Computed values

Task: estimate the HSE06 result for Pb(Zn) in zinc oxide (ZnO) (charge +1, spin 1/2, about C3v symmetry, nucleus: Zn with 4 O at 1.95 to 2.00 Å, 3.32 Å from the atom with the most spin, mean of 3 alike) (remark: the isotropic part lacks core polarization).
Answer: principal ⁶⁷Zn hyperfine value (smallest in size) -1.64 MHz, principal ⁶⁷Zn hyperfine value (middle in size) -2.28 MHz and principal ⁶⁷Zn hyperfine value (largest in size) -2.39 MHz